DFT results

T′-lanthanum cuprate, [100], [001] shear strain component = +3.6% by PBEsol (remark: doubtful) -> shear stress 1.723 GPa
HfTiSSe2Te in Pm, +2.25% shear strain between [001] and [010] by r2SCAN+D3(BJ) -> shear stress 0.903 GPa